Calculated properties

| crystal | symmetry | system | theory | remark | result |
|---|---|---|---|---|---|
| α-Al2O3 | R-3c | Hf–H complex (Hf_Al–H_i), spin state with total moment 0 μB for defect charge 0 and 1 μB for defect charge -1 | HSE | such energies were too low in their lab check | vertical optical transition energy for electron ionization at q = -1 1.70 eV; vertical emission energy for radiative hole capture at charge state -1 6.42 eV |
| cubic In2O3 | - | Ti–vacancy complex (Ti_In–Va_In), on In bonded to 6 O at 2.18 Å on average and In bonded to 6 O at 2.19 Å on average, magnetization 1 μB per cell at charge +1 and 0 μB per cell at charge 0 | r²SCAN | one charge is never the lowest (negative U); a lower electronic state was found; such energies were too low in their lab check | vertical optical transition energy for electron ionization at q = 0 1.64 eV |
| C-type Y2O3 | - | Hf substitutional on Y, at the Y site with 6 O neighbors (average distance 2.28 Å), spin moment 1 μB in the 0 charge state and 0 μB in the -1 charge state, with the 0 charge state in a metastable structure | DD-r2SCAN | a lower electronic state was found; such values missed their lab check | vertical optical transition energy for electron ionization at q = -1 1.95 eV |
| bixbyite Sc2O3 | - | vacant O site, spin state with total moment 0 μB for defect charge 0 and 1 μB for defect charge -1 | HSE | such energies were too low in their lab check | vertical optical transition energy for electron ionization at q = -1 1.06 eV; vertical emission energy for radiative hole capture at charge state -1 4.65 eV |
| monoclinic HfO2 | P21/c | Ba–Ta complex (Ba_Hf–Ta_Hf), spin state with total moment 1 μB for defect charge -2 and 2 μB for defect charge -3 | HISS | the spin is unsure; the pair isn't bound at some charges; such values missed their lab check | vertical optical transition energy for electron ionization at q = -3 1.15 eV |
| HfZrO4 | Pc | Ta on Hf's site, net spin 1 μB at charge -2 and 0 μB at charge -3 | HSE | one charge is never the lowest (negative U); such energies were too low in their lab check | vertical optical transition energy for electron ionization at q = -3 1.68 eV |
| cubic CaF2 | Fm-3m | interstitial H, spin state with total moment 0 μB for defect charge +1 and 1 μB for defect charge 0 | DD-r2SCAN | one charge is never the lowest (negative U); such values missed their lab check | vertical optical transition energy for electron ionization at q = 0 11.00 eV; vertical emission energy for radiative hole capture at charge state 0 1.77 eV |
| zinc-blende GaAs | F-43m | O on As's site, net spin 0 μB at charge +1 and 1 μB at charge 0 | r²SCAN | one charge is never the lowest (negative U); such energies were too low in their lab check | vertical optical transition energy for electron ionization at q = 0 0.58 eV; vertical emission energy for radiative hole capture at charge state 0 0.37 eV |
| A-La2O3 | - | Ge substitutional on La, spin state with total moment 0 μB for defect charge -1 and 1 μB for defect charge -2 | HSE | one charge is never the lowest (negative U); such energies were too low in their lab check | vertical optical transition energy for electron ionization at q = -2 2.43 eV |
| rutile TiO2 | P42/mnm | Tc substitutional on Ti, spin state with total moment 2 μB for defect charge -1 and 3 μB for defect charge -2 | DD-r2SCAN | depends on the cell's size; such values missed their lab check | vertical optical transition energy for electron ionization at q = -2 1.20 eV |
| MgO | Fm-3m | Pd on Mg's site, net spin 1 μB at charge -1 and 0 μB at charge -2 | r²SCAN | such energies were too low in their lab check | vertical optical transition energy for electron ionization at q = -2 2.11 eV; vertical emission energy for radiative hole capture at charge state -2 3.58 eV |
| zircon-type HfSiO4 | - | Sb substitutional on Hf, spin state with total moment 1 μB for defect charge -4 and 0 μB for defect charge -5 | DD-r2SCAN | one charge is never the lowest (negative U); it has rearranged away from the named sites; an unsure charge correction; such values missed their lab check | vertical optical transition energy for electron ionization at q = -5 2.60 eV; vertical emission energy for radiative hole capture at charge state -5 5.99 eV; vertical photoionisation energy for hole release from charge state -4 8.56 eV |
| monoclinic ZrO2 | P21/c | Pt substitutional on Zr, spin state with total moment 0 μB for defect charge -2 and 1 μB for defect charge -3 | r²SCAN | one charge is never the lowest (negative U); one charge would lose its carrier to a band; such energies were too low in their lab check | vertical optical transition energy for electron ionization at q = -3 1.36 eV |
| ZrSiO4 | I41/amd | P on Si's site, net spin 0 μB at charge +1 and 1 μB at charge 0 | r²SCAN | one charge is never the lowest (negative U); such energies were too low in their lab check | vertical optical transition energy for electron ionization at q = 0 0.54 eV; vertical emission energy for radiative hole capture at charge state 0 4.69 eV |
| β-Si3N4 | P63/m | Al on Si's site next to C on Si's site, net spin 1 μB at charge -2 and 0 μB at charge -3 | r²SCAN | the pair isn't bound at some charges; such energies were too low in their lab check | vertical optical transition energy for electron ionization at q = -3 2.77 eV; vertical emission energy for radiative hole capture at charge state -3 2.22 eV |
| hexagonal GaN | - | O–H complex (O_N–H_i), total spin moment of 1 μB in the +1 charge state and 0 μB in the 0 charge state, with a metastable structure in the 0 charge state | HSE | one charge is never the lowest (negative U); the pair isn't bound at some charges; such energies were too low in their lab check | vertical optical transition energy for electron ionization at q = 0 1.23 eV; vertical emission energy for radiative hole capture at charge state 0 1.98 eV |
| 2H-AlN | - | O substitutional on N, spin state with total moment 0 μB for defect charge +1 and 1 μB for defect charge 0 | DD-r2SCAN | one charge is never the lowest (negative U); such values missed their lab check | vertical optical transition energy for electron ionization at q = 0 2.53 eV; vertical emission energy for radiative hole capture at charge state 0 4.12 eV |
| 4H-SiC | - | O–vacancy complex (O_C–Va_C), hk configuration on the C sublattice, M = 0 μB (q = 0) and 1 μB (q = -1), metastable geometry in the 0 charge state | HSE | such energies were too low in their lab check | vertical optical transition energy for electron ionization at q = -1 0.54 eV; vertical emission energy for radiative hole capture at charge state -1 2.60 eV |
| diamond cubic Si | - | Ga–Ga complex (Ga_Si–Ga_Si), spin state with total moment 1 μB for defect charge -1 and 0 μB for defect charge -2 | HSE | the pair isn't bound at some charges; such energies were too low in their lab check | vertical optical transition energy for electron ionization at q = -2 0.43 eV; vertical emission energy for radiative hole capture at charge state -2 0.71 eV |
| diamond-cubic Ge | Fd-3m | Bi–C complex (Bi_Ge–C_Ge), spin state with total moment 0 μB for defect charge +1 and 1 μB for defect charge 0 | HISS | such values missed their lab check | vertical optical transition energy for electron ionization at q = 0 1.03 eV |
| zincblende ZnTe | - | interstitial H, spin state with total moment 1 μB for defect charge 0 and 0 μB for defect charge -1 | DD-r2SCAN | one charge is never the lowest (negative U); such values missed their lab check | vertical photoionisation energy for hole release from charge state 0 2.49 eV |
| alpha-quartz SiO2 | P3221 | Zr on Si's site next to interstitial Li, net spin 1 μB at charge 0 and 0 μB at charge -1 | HSE | a lower electronic state was found; such energies were too low in their lab check | vertical optical transition energy for electron ionization at q = -1 5.08 eV; vertical emission energy for radiative hole capture at charge state -1 2.74 eV |